Computed values

With ωB97X-D3(BJ), we obtain for gaseous Hf(OH)4 (name: tetrahydroxohafnium) a Hirshfeld charge on the Hf atom of 0.88 e and a Hirshfeld charge on each hydroxo ligand of -0.22 e. Calculations on CuAu-type LiBi with r2SCAN meta-GGA (remark: not checked against measurements) yield a share of the Fermi surface area (open sheets) of 80 % and a share of the Fermi surface area (closed hole pockets) of 20 %.